Compound; Space group; Method; Remark; Energy of mixing from TaAlCo4 and TaAlCu4 in the F-43m structure [meV/atom]
TaAlCo2Cu2; Imm2, orthorhombic; DFT-r2SCAN; doubtful: the cell and its end members may not have kept one structure; -10.52